DFT results

Formula  Space group  experiment  Method  Computed band gap [eV]
AgScCr2O8  I-4m2, tetragonal  -  r²SCAN  0.82
C10H12MnN2O8S2  P21/c, monoclinic  -  HSE  3.81
Na3Bi2SbS6  C2/m, monoclinic  -  r²SCAN  1.34
Na4MgSi2Te6  C2, monoclinic  -  HSE  2.59
SrCF  C2/m, monoclinic  -  HSE  5.01
beta-lithium sulfate  -  -  GW (G0W0@r2SCAN)  10.23
paraguanajuatite (bismuth selenide)  -  band gap 0.27 eV (tetradymite, 298 K)  HSE  0.82
AmSe  Fm-3m, cubic  -  HSE  0.00
HgTc2O8  P-3m1, trigonal  -  HSE  4.43
Y5Bi4Sb  I4/m, tetragonal  -  HSE  0.00
GdSbI6  C2  -  HSE  2.99
Cs3Ac3PaS8  R-3m, rhombohedral  -  HSE  1.96